* CdI3 in C2, +1.6% biaxial strain in the (100) plane: DFT (PBEsol) atomic volume 44.2 Å³ per atom